Within DFT (PBEsol), AuInSe₂ (P3m1) is found to have an E_form of -0.2 eV per atom.
Within DFT (PBE), CaIrO3-type Ga2O3 (Cmcm) (remark: doubtful: it includes the strain energy of another functional's geometry) is found to have an E_form of -1.5 eV per atom. In experiments on Ga2O3 (C2/m), the formation enthalpy is -1080 kJ/mol (298 K).
Within PET-OMAD-S (machine-learned potential), a sheet of Sn2Se3Te is found to have an E_form of -0.3 eV per atom.
Ga₅SbSe₂Te₇ (P3m1) was studied in r2SCAN+rVV10, where its E_form equals -0.2 eV per atom.
Within BLYP, TiMoSi₄ (P2/c) is found to have an E_form of -0.2 eV per atom.
Ru₆GaSn (P6̄m2) was studied in r2SCAN meta-GGA (remark: doubtful: it includes the strain energy of another functional's geometry), where its E_form equals 0.1 eV per atom.
Y2Sc2AlN5 (R3m) was studied in DFT (PBE), where its E_form equals -1.6 eV per atom.
Ge₂SbBiO₅ (P3m1) was studied in rev-vdW-DF2, where its E_form equals -1.0 eV per atom.
HfCoSi (F4̄3m) was studied in DFT (PBE), where its E_form equals -0.6 eV per atom.
Cs₂BiAsO₄ (C2) was studied in DFT (PBEsol), where its E_form equals -1.3 eV per atom.
Ni₂GaAl (Fm3̄m) was studied in MS2 (remark: doubtful: it includes the strain energy of another functional's geometry), where its E_form equals -0.5 eV per atom.
Within DFT (PBEsol), Mg₄CuO₅ (I4/mmm) is found to have an E_form of -2.3 eV per atom.